Simulation summary

Cu<sub>3</sub>In<sub>3</sub>SiSe<sub>8</sub> in P-4, lattice parameters set to Cu<sub>3</sub>Ga<sub>3</sub>SiSe<sub>8</sub> values by optPBE-vdW -> calculated minimum direct band gap 0.404 eV